First-principles data

Compound & Space group & System & Theory & Remark & Result & experiment \\
\hline
Cs2LiFeCl6 & - & (110) film, about 14 Å thick & TASK & not the ground state & maximum local spin moment 4.135 μ_B & - \\
Nb$_3$Pd & - & thin film exposing the (010) face, approximately 9 Å thick, {110} in cubic notation, with chromium replacing the outermost niobium & DFT (r2SCAN) & doubtful: the run may have ended in a false, metastable or unconverged electronic or spin state & work function 3.82 eV & - \\
Zn4AlIn3N4O4 & P1 & - & DFT (r2SCAN) & - & strong-absorption edge at α = 10 × 10⁴ cm⁻¹ 2.664 eV; reflectance (589 nm) 16.93 %; real refractive index (589 nm) 2.341; imaginary refractive index (589 nm) 0.332; real refractive index (193 nm) 2.123; imaginary refractive index (193 nm) 0.940 & - \\
monoclinic ordered InAs$_{0.4}$Sb$_{0.6}$ & C2/m, no. 12 & neutral antimony monovacancy (site 1 of 2), 30-atom cell, μ$_i$ = μ$_i$(pure element) & hybrid DFT (HSE06) & doubtful: it includes the strain energy of another functional's geometry & energy of formation 0.11 eV & - \\
cubic LaCo$_2$ & Fd-3m, no. 227 & substitutional iron impurity at the cobalt site, site fraction 1/16 & DFT (r2SCAN) & - & maximum local spin moment 2.490 μ_B & - \\
orthorhombic La$_3$As$_2$S (1 0 0) & Immm, no. 71 & 8.5 Å thick film & DFT (r2SCAN) & - & density of electronic states g(E) within roughly 0.2 eV on either side of the Fermi level 0.500 states/eV per atom & - \\
tetragonal Y$_4$ZrN$_5$ & I4/m, no. 87 & neutral zirconium on the yttrium site, 30-atom cell, μ$_i$ = μ$_i$(pure element) & hybrid DFT (HSE06) & doubtful: it includes the strain energy of another functional's geometry & energy of formation 0.25 eV & - \\
orthorhombic Ba$_3$SnCl$_2$ (1 0 0) & Immm, no. 71 & 9.5 Å thick film & DFT (r2SCAN) & - & density of electronic states g(E) within roughly 0.2 eV on either side of the Fermi level 0.168 states/eV per atom & - \\
monoclinic Y$_3$Sc$_7$ (1 0 0) & C2/m, no. 12 & 8.3 Å thick film & DFT (r2SCAN) & - & surface energy per unit area 1.23 J m⁻² & - \\
rhombohedral WMoSi$_3$C$_5$ & R3m, no. 160 & substitutional phosphorus impurity at the carbon site (next to 1 Mo and 3 Si), site fraction 1/20 & DFT (r2SCAN) & - & a 3.115 angstrom; cell parameter along the c axis 41.55 angstrom; mean dopant–neighbour distance over the 4 closest atoms 2.198 angstrom; per-atom volume change ΔV/V$_0$ 2.403 % & - \\
rhombohedral Ga$_2$Al$_2$NP$_3$ (11-20) & R3m, no. 160 & 3.7 Å thick film & hybrid DFT (HSE06) & - & electron affinity (EA) 3.21 eV & - \\
tetragonal Cs$_2$CuMnCl$_6$ & I4/mmm, no. 139 & neutral cesium monovacancy, 30-atom cell, μ$_i$ = μ$_i$(pure element) & SevenNet-0 (machine-learned potential) & - & energy of formation 3.92 eV & - \\
tetragonal ZnTe (1 0 0) & P4$_2$/mnm, no. 136 & 18.5 Å thick film & DFT (LDA) & doubtful: it includes the strain energy of another functional's geometry & surface energy per unit area 0.27 J m⁻² & ZnTe (F-43m): surface energy = 0.56 J/m² ((110) face, fracture energy, fracture experiments) \\
Zr2TiSn & P4/mmm & Ta substituting for Zr, 1 in 16 & GAM & doubtful: it includes the strain energy of another functional's geometry & substitutional energy 0.55 eV & - \\
monoclinic YSc$_5$S$_6$ & C2/m, no. 12 & neutral interstitial nitrogen, 36-atom cell, μ$_i$ = μ$_i$(pure element) & DFT (r2SCAN) & - & energy of formation -0.01 eV & - \\
CaPtAuAl2 & P4/nmm & neutral Ca vacancy, 30-atom cell & DFT (r2SCAN) & - & average outward breathing displacement of the defect's nearest neighbours -0.021 angstrom; largest atomic shift in the host crystal 0.098 angstrom & - \\
hexagonal Ti$_4$RuAlN$_2$ & P-6m2, no. 187 & substitutional antimony impurity at the ruthenium site, site fraction 1/4 & r²SCAN+SOC & - & density of electronic states g(E) within roughly 0.4 eV on either side of the Fermi level 0.491 states/eV per atom & - \\
trigonal Hf$_3$Ta$_2$NbC$_6$ & P-3m1, no. 164 & substitutional titanium impurity at the hafnium site (site 2 of 2), site fraction 1/9 & PET-OMat-S (machine-learned potential) & - & substitutional energy 0.39 eV & - \\
CsGdS2 & P63/mmc & - & DFT (r2SCAN) & - & calculated widest band gap in the vicinity of the Fermi level 2.323 eV; calculated energy gap between occupied and unoccupied states 2.323 eV & - \\
monoclinic CoCuAl (1 0 0) & P2$_1$/m, no. 11 & 3.8 Å thick film & DFT (r2SCAN) & - & surface energy per unit area 1.88 J m⁻² & - \\
NbN & I41md & (110) surface, 7.1 Å film & LAK & doubtful: it includes the strain energy of another functional's geometry & surface energy per unit area 2.60 J m⁻² & - \\
cubic HfAuCuIn (1 1 0) & F-43m, no. 216 & 9.2 Å thick film & optB88-vdW & - & density of electronic states g(E) within roughly 0.2 eV on either side of the Fermi level 0.484 states/eV per atom & - \\
tetragonal ordered Sn$_{0.25}$Si$_{0.75}$O$_2$ & P-4m2, no. 115 & - & DFT (r2SCAN) & doubtful: the cell and its end members may not have kept one structure & ΔE$_{mix}$ vs. Fd-3m SiO$_2$ and Fd-3m SnO$_2$ 34.26 meV atom⁻¹ & - \\
rhombohedral Cs$_4$BeAs$_2$ & R-3m, no. 166 & - & DFT (r2SCAN) & - & electron effective mass 0.33 m0 & - \\
rhombohedral SmTlSe$_2$ & R-3m, no. 166 & - & hybrid DFT (HSE06) & doubtful: the run may have ended in a false, metastable or unconverged electronic or spin state & magnetic moment 1.29 Bohr magnetons per atom & - \\
HgP2 & P63/mmc & (11-20) surface, 9.9 Å film & DFT (r2SCAN) & doubtful: it includes the strain energy of another functional's geometry & surface energy per unit area 0.54 J m⁻² & - \\
rhombohedral Au & R-3m, no. 166 & - & r²SCAN+D3(BJ) & - & a 2.888 angstrom; cell parameter along the c axis 7.150 angstrom & - \\
monoclinic Hf$_2$Ta$_3$Si$_4$ & P2$_1$/c, no. 14 & neutral silicon monovacancy (next to 3 Hf, 1 Si and 5 Ta), 36-atom cell, μ$_i$ = μ$_i$(pure element) & PET-MAD-S 1.6 (machine-learned potential) & - & energy of formation 2.71 eV & - \\
monoclinic NaPSe$_3$ & C2/m, no. 12 & - & revTPSS & doubtful: it includes the strain energy of another functional's geometry & formation energy from the elements -0.45 eV per atom & - \\
NaLi3O4 & C2/m & - & DFT (PBEsol) & - & ΔE$_{mix}$ vs. P63/mmc LiO and P63/mmc NaO 43.56 meV atom⁻¹ & - \\
tetragonal Zr$_8$Au (0 0 1) & I4/mmm, no. 139 & 4.2 Å thick film & r²SCAN+SOC & doubtful: it includes the strain energy of another functional's geometry & surface energy per unit area 1.46 J m⁻² & - \\
monoclinic LaZnAl (1 0 0) & C2/m, no. 12 & 7.6 Å thick film & r²SCAN+SOC & - & calculated band gap 0.00 eV & - \\